| formula | symmetry | system | theory | remark | result |
|---|---|---|---|---|---|
| amorphous indium zinc oxide with an atomic In:Zn ratio of 1:1 | - | In atom (bonded to 6 O; 3.55 Å from the defect) at an O vacancy (charge +2; the missing O was bonded to 2 In and 2 Zn; nearest metals In at 2.4 Å, In at 2.7 Å, Zn at 2.7 Å, Zn at 2.7 Å and Zn at 2.7 Å) | r²SCAN | not checked against measurements; a learned potential made the glass; without the cell's charged background, about 0.2 eV higher per unit of positive charge; with the core hole its sign may differ | In 1s XPS binding energy shift (initial-state approximation) referenced to the mean of all In sites in the defect-free film -0.05 eV; ΔE_B(In 1s, initial state) with respect to the same site in the defect-free cell -0.04 eV |
| single Sr atom on Te-deficient freestanding monolayer 1H-MoTe2, one Te atom removed from the top surface | - | - | r2SCAN+rVV10 | not checked against measurements; from below, a trap on the path costs more to leave; assumes that the spin changes freely | penetration barrier from above, relative to the landing site 4.66 eV; permeation barrier through the sheet from the lower side, relative to the adsorption site where the atom lands 2.72 eV |
| amorphous mixed oxide of indium, gallium and zinc in the atomic proportions 1:3:6 | - | O atom (bonded to 3 Zn; 3.14 Å from the defect) at an O vacancy (charge +2; the missing O was bonded to 1 Ga and 3 Zn; nearest metals Zn at 2.0 Å, Zn at 2.5 Å, Zn at 2.8 Å, Zn at 2.8 Å and Ga at 3.0 Å) | r²SCAN | not checked against measurements; a learned potential made the glass; includes a lasting rearrangement of the glass; without the cell's charged background, about 0.2 eV higher per unit of positive charge; with the core hole its sign may differ | O 1s XPS binding energy shift (initial-state approximation) referenced to the mean of all O sites in the defect-free film 0.10 eV; ΔE_B(O 1s, initial state) with respect to the same site in the defect-free cell 0.27 eV |
| ferroelectric LiNbO3 | R3c | Re on Li's site | DD-RSH-CAM | a further charge may be stable | most positive stable charge 6 e; minimum stable charge state 0.00 e |
| bixbyite La2O3 | - | platinum atom occupying a lanthanum lattice site (Pt(La)), substitutional on Wyckoff site 24d with 6 oxygen atoms around it at a mean 2.45 Å, each species in equilibrium with its pure element | HSE | a hybrid suits this metal reservoir poorly; not checked against measurements | formation energy with the Fermi level at midgap 8.77 eV; equilibrium charge state for a mid-gap Fermi level -1 e; defect formation energy ΔH_D,q (q = +3, E_F = E_V) 5.70 eV; defect formation energy ΔH_D,q (q = +2, E_F = E_V) 6.35 eV; defect formation energy ΔH_D,q (q = +1, E_F = E_V) 7.65 eV; defect formation energy ΔH_D,q (q = 0, E_F = E_V) 9.35 eV |
| baddeleyite (ZrO2) | - | hafnium–chlorine complex (Hf(Zr)–Cl(O)), charge 0, spin 1/2, on the O site with 3 Zr at a mean 2.09 Å, about C1 symmetry, nucleus: Zr with 7 O at 2.06 to 2.29 Å, 5.58 Å from the atom with the most spin | HSE | hardly checked against measurements for such a metal; much of the isotropic part may be the PAW potential's error; the isotropic part is numerically unsure by about 3 MHz; the orbital term is left out, and may be large; the isotropic part lacks core polarization | a_iso(⁹¹Zr) -5.51 MHz |
| amorphous In-Zn oxide (In:Zn = 5:1) | - | In atom (bonded to 6 O; 3.74 Å from the defect) at an O vacancy holding one H (charge +1; as H on metal; the missing O was bonded to 3 In; nearest metals In at 2.0 Å, In at 2.3 Å, In at 2.3 Å, Zn at 3.0 Å and In at 3.4 Å) | r²SCAN | such values missed their lab check, which had only other elements; a learned potential made the glass | ¹¹⁵In nuclear quadrupole coupling constant (C_Q) 211 MHz; EFG asymmetry parameter η 0.81 |
| amorphous SiO2 with 4.1 OH per nm² | - | band of the Si-O stretch of O bonded to Hf and Si (mixed with the antisymmetric Hf-O stretch of O bonded to Hf and Si; Si-O stretch of OH bonded to Si; the lower in wavenumber of 2 such; one mode per cell) at the reacting site after the step O-H* + O-HfI3* → (O)2HfI2* + HI (earlier: HfI4 binds at O-H and loses I as HI), 1.5 nm² cell | GGA-PBEsol | not checked against measurements; one small patch, and a learned potential made the glass; the product may have lower forms; rough, from few k-points | infrared band strength per cell, summed over the two in-plane axes 780 km/mol |
| otherwise clean Si0.75Ge0.25(001)-2×1 | - | band of the bend of SiH bonded to three Si (2 modes per cell) at the reacting site before the step Cl* + H* → HCl(g) (at neighbouring atoms of two dimers in one row (Si-Cl and Si-H)), supercell cross-section 2.4 nm² | r2SCAN+rVV10 | - | intensity-weighted harmonic frequency ΣI_iω_i/ΣI_i 614 cm-1; ν̃_harm with H replaced by ²H 453 cm-1 |
| gas-phase dissociation Co(CO)2(NO)(NMe3)⁻ (in loosely held pieces) → Co(CO)2(NO)⁻ + NMe3 | - | - | ωB97M-V//ωB97X-D3(BJ) | not checked against measurements; spin-contaminated | dissociation energy at 0 K 0.04 eV |
| (110) surface of silicon with every outermost atom terminated by a single hydrogen atom | - | etch step Cl2(g) → Cl (on a further Si) + Cl (on the site's own Si and its neighbour Si), with the surface's Si-Si and Si-Si parted (the first reaction of Cl2 near the Si-Si back bond of (*Si)(*SiH)2SiCl), supercell cross-section 1.25 nm² | rev-vdW-DF2//r2SCAN+rVV10 | not checked against measurements | ΔE_ads prior to reaction (< 0 when bound) -0.23 eV; energy of the product state with respect to the non-interacting reactants -0.58 eV |
| amorphous indium zinc oxide with an atomic In:Zn ratio of 2:1 | - | O atom (neighbours Zn at 1.96 Å (which has 4 O), Zn at 2.01 Å (4 O), Zn at 2.09 Å (3 O), In at 2.11 Å (5 O); 2.73 Å from the defect) at an O vacancy holding one H (charge -1; as H on metal; the missing O was bonded to 2 In and 2 Zn; nearest metals Zn at 1.8 Å, In at 1.8 Å, Zn at 2.3 Å, In at 2.3 Å and Zn at 3.3 Å) | r²SCAN | such values missed their lab check; a learned potential made the glass; the structure isn't a minimum in HSE06; it may ionize in a larger cell; metals trap two of the electrons, and in HSE06 such forms are almost never as stable as charge +1 | ¹⁷O C_Q 1.29 MHz; EFG asymmetry parameter η 0.34 |
| an O vacancy with added N near the interface of amorphous HfO2 on amorphous SiO2 (model 2) | - | 1.0 Å into the amorphous HfO2 from interface 1 | HISS | one site in one model; a metastable level in HSE06; includes a wider rearrangement of the stack; the same calculation in HSE06 missed its lab check | thermodynamic transition level ε(+3/+2) relative to the valence band maximum of amorphous HfO2 2.23 eV |
| beta-Si3N4 | P63/m | interstitial Fe, in its lowest form at each charge | HSE | not checked against measurements | relaxation volume in charge state +2 with the Fermi level at the valence band maximum 2.2 Å3; relaxation volume in charge state +2 with the Fermi level at the conduction band minimum 6.6 Å3 |
| single tantalum adatom at a close-packed step of Ni(100) | - | - | transition-state theory on RPBE | the same calculation in r2SCAN+rVV10 missed its lab check on barriers; the adatom is metastable, as it's lower once it enters or rearranges the surface | step-edge diffusion hop rate per path along the lower side of the step at 25 °C 7300 s⁻¹; step-edge diffusion hop rate per path along the lower side of the step at 100 °C 380000 s⁻¹; step-edge diffusion hop rate per path along the lower side of the step at 250 °C 3.4e+07 s⁻¹; step-edge diffusion hop rate per path along the lower side of the step at 400 °C 4.1e+08 s⁻¹ |
| Al(C2H5)3 on Al/Sc-terminated Al3Sc(111) with preadsorbed Cp (2.5 nm⁻²) | - | cell cross-section 2.03 nm^2 | r2SCAN+rVV10//rev-vdW-DF2 | the same calculation in rev-vdW-DF2 missed its lab check on clean surfaces; the surface itself rearranges | binding energy to the surface (negative if bound) -1.12 eV |
| bare α-Al2O3(0001) | - | F atom (bonded to Al of the surface; F-surface Al 1.64 Å) of the adsorbed product of the step WF5* → WF4* + F* (earlier: WF6 dissociates at its bond to F), coverage 0.73 per nm² | HSE06 ΔSCF on r2SCAN+rVV10 geometries | its lab check passed, but had no case like this; the product may have lower forms | F 1s core ionization energy (relative to the vacuum level of the surface with no adsorbate, calibrated using one experimental peak) 689.38 eV |
| AlN | - | hafnium–boron complex (Hf(Al)–B(Al)), charge 0, spin 1/2, about C1 symmetry, nucleus: Hf with 5 N at 2.06 to 2.82 Å, part of the defect and with the most spin | HSE | - | atomic spin population (Voronoi partitioning) 0.402 electrons; net s-electron spin within the atom's projector augmented-wave sphere 0.004 electrons; p contribution to the site's PAW-sphere spin magnetisation 0.006 electrons; d contribution to the site's PAW-sphere spin magnetisation 0.305 electrons |
| tetragonal SrTiO3 | - | niobium–magnesium complex (Nb(Ti)–Mg(Ti)), charge -1, atom: Nb with 6 O at 1.90 to 2.01 Å, part of the defect | r2SCAN ΔSCF | such values missed their lab check, which had only other elements | Nb 3d XPS chemical shift vs. Nb on the Ti site (q = +1) -0.08 eV; initial-state term of ΔE_B(Nb 3d) (reference: Nb on the Ti site, defect charge +1) -0.13 eV; final-state contribution to the Nb 3d core-level shift relative to Nb on the Ti site in charge state +1 0.05 eV |
| HCOO adsorbed on Rh(211) precovered with 1.7 hfac per nm² | - | 1.78 nm² cell, hfac: hexafluoroacetylacetonate | rev-vdW-DF2 | this method missed its lab check on clean surfaces; the layer has a lower arrangement that the search missed; the search may have missed a lower arrangement of the layer | formation energy taking H2O(g), CH4(g) and H2(g) as reference states 0.67 eV |
| rhombohedral perovskite LaAlO3 | - | aluminum monovacancy (V(Al)), spin-polarized, total moment 0 μB at charge state -1 and 1 μB at charge state -2 | DD-r2SCAN | one charge is never the lowest (negative U) | mass-weighted lattice relaxation ΔQ between the -1 and -2 charge states 6.79 amu^½ Å; maximum atomic displacement between charge states -1 and -2 1.02 Å |
| chlorinated rutile TiO2(110) (2.6 terminal Cl/nm², 2.6 bridging Cl/nm²) | - | etch step *TiCl + *O + HF(g) + H2O(g) → *TiCl-F + *O-H + H2O(g) (HF splitting its H-F bond over TiCl and O, with H2O as the proton's relay), 1.15 nm^2 surface supercell | HSE06-D3(BJ)//r2SCAN+rVV10 | not checked against measurements; includes the strain of a crowded layer; other bonds change too; sensitive to the slab's thickness | reaction energy at infinite separation of both reactants and products -1.18 eV |
| the aqueous cleavage of the Si-N bond of Si(NH2)2-NH in the ring Si(NH2)2NH(SiH2NH)3 (a cluster model of silicon nitride) by HF with H3O⁺ | - | 3 further explicit waters, etchant at 1 mol/L, its parts already together, associative path | ωB97M-V/SMD//B3LYP-D4 | this method missed its lab check | E_elec(RC) rel. to isolated reactants -105.4 kJ mol⁻¹; electronic energy of the first transition state (Si-O bond formation) relative to the separated reactants -100.2 kJ mol⁻¹; electronic energy of the first intermediate (adduct) relative to the separated reactants -128.2 kJ mol⁻¹; electronic energy of the transition state involving 2 hydrogen transfers (TS2) referenced to the infinitely separated reactants -113.6 kJ mol⁻¹; ΔE_el(separated reactants → adduct IM2) -166.5 kJ mol⁻¹; electronic energy of the third transition state (3 hydrogen transfers) with respect to the isolated reactants -131.7 kJ mol⁻¹ |
| HfSSe (S-Hf-Se from the bottom) on HfSe2 bilayer with both layers on AbC sites | - | stacking sequence read from the bottom up, capital letters denote anions, lattice-matched by strain | HSE06 on r2SCAN+rVV10 geometries | not checked against measurements | E_v(Γ) vs. top-surface vacuum level -6.040 eV; layer-resolved VBM weight (layer 1, numbered bottom to top) 99 %; layer-resolved VBM weight (layer 2, numbered bottom to top) 1 %; conduction band minimum at M relative to the top vacuum level -4.892 eV; share of the CBM partial charge density in layer 1 from the bottom 80 %; share of the CBM partial charge density in layer 2 from the bottom 20 % |
| AlAs | F-43m | in shear on (110) along [001], other stresses relaxed | r²SCAN | - | bond distance r_Al–As (bond with the largest elongation, shear strain 0%) 2.457 Å; bond distance r_Al–As (bond with the largest elongation, shear strain 1.4%) 2.465 Å; bond distance r_Al–As (bond with the largest elongation, shear strain 3.5%) 2.476 Å; bond distance r_Al–As (bond with the largest elongation, shear strain 7%) 2.497 Å; bond distance r_Al–As (bond with the largest elongation, shear strain 10.5%) 2.520 Å; bond distance r_Al–As (bond with the largest elongation, shear strain 14%) 2.546 Å |
| Ti grain-boundary diffusion in the Σ = 11 (113)[1-10] symmetric tilt GB of FCC Al | - | - | GGA-PBEsol | the same calculation in r2SCAN missed its lab check; may depend on the cell's width | activation energy difference relative to bulk diffusion, along the easiest direction -0.52 eV; lowest grain-boundary diffusion activation energy relative to bulk, including the segregation energy -0.58 eV |
| cubic Sc2O3 | Ia-3 | potassium atom occupying a scandium lattice site (K(Sc)), substitutional site 8a, coordination number 6 with O ligands, mean bond length at the site 2.12 Å | HSE | - | most positive stable charge 2 e; minimum stable charge state -2 e |
| AlH3(N(CH3)3) adsorbed on Al/Ni-terminated NiAl(110) precovered with 3.0 (EtCp) per nm² | - | cell cross-section 1.64 nm^2 | RPBE//rev-vdW-DF2 | the same calculation in rev-vdW-DF2 missed its lab check on clean surfaces; the clean surface's cell may differ in width | change in adsorption energy relative to the clean surface (positive = weaker binding) 1.00 eV |
| the reaction AlH3(N(CH3)3)* → AlH3* + N(CH3)3* on Mo(110) precovered with 5.3 I per nm² | - | 1.12 nm² cell | rev-vdW-DF2 | this method missed its lab check on clean surfaces' barriers; the layer rearranges into a higher form than its reference, and a lower one may exist; no saddle, and the path may rise further | E_a,app along the proposed path (gas-phase reactant as reference) -0.86 eV |
| GaN(0001)–Al2SiO5 interface structure | - | Ga dangling bond (backed by three N) with Ge in place of the Ga (charge +1; spin moment 1 μB; 0.9 Å into the GaN from the interface at the Ga face (0001) of GaN; nearest its centre are Ge at 0.0 Å, N at 1.9 Å and N at 1.9 Å) in a stack | PBEsol on HSE06 geometries | atoms' shifts narrowly missed their lab check; one small model of the interface | initial-state N 1s binding energy shift due to the defect, for a single atom 3.3 Å from the defect centre 0.45 eV; defect-induced Ga 2p XPS binding energy shift in the initial-state approximation, averaged over 2 atoms located 3.3 Å from the center of the defect 0.48 eV; initial-state O 1s binding energy shift due to the defect, for a single atom 3.6 Å from the defect centre 0.38 eV; initial-state O 1s binding energy shift due to the defect, for a single atom 3.7 Å from the defect centre 0.41 eV |
| amorphous In-Ga-Zn oxide (In:Ga:Zn = 2:3:1) | - | O atom (of a hydroxyl; neighbours In at 2.19 Å (which has 6 O), In at 2.20 Å (6 O), In at 2.32 Å (5 O); H at 1.005 Å; 1.01 Å from the defect) at interstitial H (charge +1; as a hydroxyl; nearest metals Ga at 2.6 Å, Zn at 2.6 Å, In at 2.7 Å, In at 2.7 Å and In at 2.7 Å) | HSE06 on r2SCAN geometries | such values missed their lab check; a learned potential made the glass; the structure isn't a minimum in HSE06; includes a lasting rearrangement of the glass | ¹⁷O C_Q -4.44 MHz; EFG asymmetry parameter η 0.76 |
| amorphous InGaZnO4 generated with a cooling rate of 3 K/ps | - | Zn atom (bonded to 5 O; 3.18 Å from the defect) at an O vacancy (charge +2; the missing O was bonded to 2 In and 1 Ga; nearest metals Ga at 2.3 Å, In at 2.5 Å, Zn at 2.6 Å, In at 2.9 Å and Zn at 3.2 Å) | HSE06 on r2SCAN geometries | such values missed their lab check; a learned potential made the glass; includes a lasting rearrangement of the glass | ⁶⁷Zn quadrupole coupling constant (C_Q) 21.3 MHz |